First-principles data

According to PET-OMAD-S (machine-learned potential), ordered Ta0.5Nb0.5N [Pc, monoclinic] has a V/N of 10.7 Å^3/atom.

At the r2SCAN level, B2NSb [C2/m, monoclinic] (remark: doubtful: it includes the strain energy of another functional's geometry) shows an enthalpy of formation of 0.10 eV per atom.

According to PBEsol, ScTaO4 [P-4m2, tetragonal] has an enthalpy of formation of -3.17 eV per atom.

According to PBE, MgCdTe2 [I-42d] has a density of 4.606 g/cc, an average nearest-neighbor distance of 2.830 Å, a lattice constant a of 6.557 Å, a cell length c of 13.15 Å and a shortest Cd nearest-neighbor distance of 2.866 Å.